tetragonal ordered Hf0.5Zr0.25Ti0.25O2 in P-42m, No. 111, (001) biaxial strain, ε = -1.2% by HSEsol → theoretical band gap 5.05 eV
BiSbSe3 in R3m by r2SCAN+D3(BJ) → bulk modulus 35 GPa